Computed values

[rVV10] CdSn5S6 (Pm), -0.75% biaxial strain in the (010) plane: calculated band-gap energy = 0.62 eV